Simulation summary

- a single Ir adatom at an A step (with a square microfacet) of fcc Co(111): transition-state theory on r2SCAN+rVV10 with RPBE's prefactor (remark: this method missed its lab check on barriers) k_edge per path for hopping along the step foot (T = 25 °C) 33000 s⁻¹, k_edge per path for hopping along the step foot (T = 100 °C) 1.3e+06 s⁻¹, k_edge per path for hopping along the step foot (T = 250 °C) 8e+07 s⁻¹, k_edge per path for hopping along the step foot (T = 400 °C) 8e+08 s⁻¹
- single Ru adatom at an A step (with a square microfacet) of Zn(0001): transition-state theory on r2SCAN+rVV10 (remark: this method missed its lab check on barriers; the adatom is metastable, as it's lower once it enters or rearranges the surface; the adatom is partly embedded, or the surface buckles under it; probably depends on the cell's size; the prefactor is assumed, and may be tenfold off) k_edge per path for hopping along the step foot (T = 25 °C) 1700 s⁻¹, k_edge per path for hopping along the step foot (T = 100 °C) 180000 s⁻¹, k_edge per path for hopping along the step foot (T = 250 °C) 3.8e+07 s⁻¹, k_edge per path for hopping along the step foot (T = 400 °C) 8.1e+08 s⁻¹